Calculated properties

crystal; space group; system; method; density of states within about 0.2 eV of the Fermi energy [states/eV per atom]; strain-induced change in total energy [meV atom⁻¹]; uniaxial tensile stress (negative in compression) [GPa]
SnSi8C; R3m; -2.4% uniaxial strain parallel to [11-20]; r2SCAN; 0.109; 4.245; -3.122